DFT results

| formula | case | method | remark | result |
|---|---|---|---|---|
| a-SiO2 with a Si-CH3 coverage of 4.1 nm⁻² | reaction RuO4 → RuO4* (with its Ru=O added across a bond of the surface's Si, which opens), surface cell area 1.45 nm² | HSE06-D3(BJ)//r2SCAN+rVV10 | r2SCAN+rVV10 missed its lab check on barriers; a lower, reacted state exists; may include the release of crowding strain; one patch of a glass that a learned potential made; the slab may have a lower form | activation barrier (from the adsorbed state) 2.15 eV |
| H-passivated Si(001)-(2×1) | reaction SiHCl3(g) + H* → SiHCl2* + HCl(g) (exchange with a surface group; the two bonds swap partners) at a surface Si atom, 2.36 nm² supercell | ωB97M-V//r2SCAN+rVV10 | not checked against measurements | activation barrier (from the adsorbed state) 2.13 eV; transition-state energy (relative to the separated reactants) 1.75 eV; reverse barrier (from the adsorbed products) 1.39 eV; overall barrier (largest rise from any state to a later one, desorption included) 2.13 eV |